DFT results

Q: What does r2SCAN meta-GGA give for Y2PdSi (Amm2)?
A: The reflectance at 450 nm is 44 %, the reflectance at 550 nm is 50 %, the reflectance at 633 nm is 52 % and the reflectance at 650 nm is 51 %.

Task: estimate the r2SCAN shifted to the HSE06 gap result for Ba₂Cu₂US₅ (No. 12).
Answer: n (λ = 589 nm, E at 10° to a) 2.60, n (λ = 589 nm, E at 16° to c) 2.85 and RI at 589 nm (along b) 3.00

Q: What does r2SCAN+U give for NiB₂O₄ (No. 15)?
A: The 3d orbital population per Ni atom (occupied states) is 8.2, the Ni 3d-band center vs. VBM (occupied states) is -2.49 eV, the 2p orbital population per B atom (occupied states) is 1.0, the B 2p-band center vs. VBM (occupied states) is -5.78 eV, the 2p orbital population per O atom (occupied states) is 5.0 and the O 2p-band center vs. VBM (occupied states) is -3.77 eV.

Q: What does r2SCAN meta-GGA give for YNbB₄ (No. 71)?
A: The density of states at the Fermi level is 0.14 per eV per atom.

Task: estimate the r2SCAN shifted to the HSE06 gap result for LiBaCoH₆ (No. 149).
Answer: static index of refraction (electronic only) 1.91, optical dielectric constant 3.64, refractive index n (λ = 589 nm) 1.96, long-wavelength refractive-index anisotropy 0.035, birefringence value (Δn) at λ = 589 nm 0.039 and Abbe number 24

Q: What does r2SCAN+rVV10 give for LaY2Se3 (P-3m1)?
A: The reflectance at 450 nm is 16 %, the reflectance at 550 nm is 47 %, the reflectance at 633 nm is 62 % and the reflectance at 650 nm is 65 %.

Task: estimate the r2SCAN meta-GGA result for Ac₃Al₅SnO₁₄ (No. 150).
Answer: 5s orbital population per Sn atom (occupied states) 0.6, Sn 5s-band center vs. VBM (occupied states) -5.91 eV, 5p orbital population per Sn atom (occupied states) 0.9, Sn 5p-band center vs. VBM (occupied states) -3.29 eV, 2p orbital population per O atom (occupied states) 5.1 and O 2p-band center vs. VBM (occupied states) -1.85 eV

Q: What does r2SCAN meta-GGA give for Cu₃PSe₃S (No. 8)?
A: The electron m* (∥ b) is 0.29 m_0, the me* (22° from c*) is 0.52 m_0 and the electron effective mass at 22° from the a axis is 0.58 m_0.

Q: What does r2SCAN meta-GGA give for TaIr₃ (No. 194)?
A: The ρλ figure of merit along the worst transport axis is 15.9 ×10⁻¹⁶ Ω m².

Task: estimate the r2SCAN meta-GGA result for TmTi₂Ga₄ (No. 139).
Answer: K0 105 GPa

Task: estimate the r2SCAN+U result for BaV₃(BO₃)₄ (No. 1).
Answer: cell volume per atom 10.5 A^3/atom

Task: estimate the r2SCAN meta-GGA result for Nb₆Ru₅Ir (No. 8).
Answer: 4d-projected local density of states at the Fermi level per eV per niobium atom 0.50, 4d-projected local density of states at the Fermi level per eV per ruthenium atom 0.39 and 5d-projected local density of states at the Fermi level per eV per iridium atom 0.35